DFT results

Within PBE0-D3(BJ)//ωB97X-D3(BJ), the gas-phase dissociative ionization e⁻ + CoCl2(NMe3) → CoCl2 + NMe3⁺ + 2 e⁻ (remark: not checked against measurements) is found to have a thermochemical threshold energy at 0 K of 8.86 eV.
Within PBEsol on rescaled r²SCAN geometries, the F-O pair (F off-centre on a vacant Al site and interstitial O) in Al (Fm-3m) (108-site supercell, 2.33 Å apart, sharing 2 host neighbours, F beside 3 Al, O beside 4 Al) (remark: not checked against measurements; takes r2SCAN's k-mesh correction, which is too large for this functional; may include binding to the vacancy beside F; the interaction reaches far, so further shells and periodic images may matter) is found to have a binding energy (positive if they attract) of 0.306 eV.
The reaction HfBr3* + Cl* + HBr(g) → HfBr4* + HCl(g) at a top Hf atom (originally bonded to 4 O and 3 Cl) on m-HfO₂(1̄11) chlorinated to 9.2 Cl per nm² (1.31 nm² supercell) was studied in r²SCAN+rVV10 (remark: not checked against measurements; includes the strain of a crowded layer; may include a rearrangement of the surface), where its reaction energy of the ligand's uptake equals -0.03 eV.
Within PBE0-D3(BJ)//ωB97X-D3(BJ), the dissociative attachment process e + MoHF₃ → F⁻ + MoHF₂ in the gas phase (remark: not checked against measurements) is found to have a thermochemical threshold energy at 0 K of 1.88 eV.
aqueous [Ga(C4H5NO4)(H2O)3]⁺ (octahedral, singlet, ligand bound by 1 amine N and 2 carboxyl O; ligand, in any protonation state: iminodiacetate) was studied in ωB97M-V/SMD//B3LYP-D4 with no outer waters, where its lowest Wiberg bond order from Ga to the ligand's carboxyl O equals 0.46, its highest Wiberg bond order from Ga to the ligand's carboxyl O equals 0.47, its Wiberg bond order from Ga to the ligand's amine N equals 0.39, its lowest Wiberg bond order from Ga to water equals 0.36 and its highest Wiberg bond order from Ga to water equals 0.39.
Within PBEsol + Landauer transport, Si substituting for Ni at the Σ5 (310)[001] symmetric tilt grain boundary in CsCl-type NiAl (1.29 solute atoms per nm²) (remark: the same calculation in r2SCAN missed its lab check on pure metals' clean boundaries; may not be converged) is found to have a specific resistance added to the clean boundary's of 0.115 fΩ m², a specific resistance of 0.671 fΩ m², a mean electron reflection probability of 40.3 % and a Landauer conductance per area of 0.6007 ×10¹⁵ S/m².
Within r²SCAN + a Boltzmann size-effect model, 6R-CaSi2 (R-3m) ((10-10) top surface, current in that plane and perpendicular to [-12-10], single crystal with fully diffuse surfaces) (remark: not checked against measurements; its bulk resistivity comes from a calculation that missed its lab check) is found to have a square-wire resistivity at 295 K (5 nm wide) of 83.9 μΩ cm, a square-wire resistivity at 295 K (10 nm wide) of 57.6 μΩ cm and a square-wire resistivity at 295 K (20 nm wide) of 43.2 μΩ cm.
The reaction O-H* + Si2H6 → O-SiH2(SiH3)* + H2 on a-SiO₂ with a surface OH coverage of 4.1 per nm² (at a gas pressure of 10 Pa, in a 1.45 nm² simulation cell) was studied in transition-state theory on r²SCAN+rVV10 (remark: this method missed its lab check on sticking probabilities; one patch of a glass that a learned potential made; the slab has a lower form), where its log10 of the net rate per site in s⁻¹, ignoring competing reactions (150 °C) equals -11.9, its log10 of the net rate per site in s⁻¹, ignoring competing reactions (250 °C) equals -9.7, its log10 of the net rate per site in s⁻¹, ignoring competing reactions (350 °C) equals -8.2 and its log10 of the net rate per site in s⁻¹, ignoring competing reactions (450 °C) equals -7.1.
Within PBEsol + Boltzmann transport with a constant relaxation time, HfOsP (P-62m) (r2SCAN structure) (remark: the same calculation in r2SCAN missed its lab check on Hall coefficients for a constant mean free path; a component's sign depends on the scattering that is assumed; so anisotropic that a polycrystal's value can lie far from the mean) is found to have an ordinary weak-field Hall coefficient at 295 K (negative if electron-like) (field along a) of -0.914 ×10⁻¹⁰ m³/C, an ordinary weak-field Hall coefficient at 295 K (negative if electron-like) (field along c) of 15.9 ×10⁻¹⁰ m³/C and an ordinary weak-field Hall coefficient at 295 K (negative if electron-like) (averaged over directions) of 4.69 ×10⁻¹⁰ m³/C.
Within rev-vdW-DF2, CO adsorbed on the Mo(110) surface precovered with 11.4 × 10^14 O atoms/cm² (supercell area of 1.75 nm²) (remark: the layer rearranges into a higher form than its reference, and a lower one may exist; the layer has a lower arrangement that the search missed) is found to have a shortest bond from adsorbate C to surface Mo of 2.12 Å, a shortest bond from adsorbate O to surface Mo of 2.18 Å and a C-O bond length within the adsorbate of 1.32 Å.
the dissociation of adsorbed Ti(NH₂)Br to adsorbed TiBr and NH₂ on TiN(100) was studied in non-spin-polarized r²SCAN+rVV10//rev-vdW-DF2 in VASP (remark: the same calculation in rev-vdW-DF2 missed its lab check; these minima needn't be the lowest), where its forward barrier from the local minimum just before the transition state equals 2.034 eV and its reverse barrier from the local minimum just after the transition state equals 0.008 eV.
the aqueous cleavage of the Si-Si bond of SiH(SiH3)F-SiH3 (a cluster model of silicon) by OH⁻ (3 further explicit waters, etchant at 1 mol/L, associative path) was studied in DLPNO-CCSD(T)/CBS//B3LYP-D4 plus ωB97M-V/SMD solvation (remark: this method missed its lab check; the change with temperature is unreliable; rough, as its top isn't a saddle), where its log10 of the Eyring rate per bond in s⁻¹ (80 °C, 1 mol/L of etchant) equals 5.2.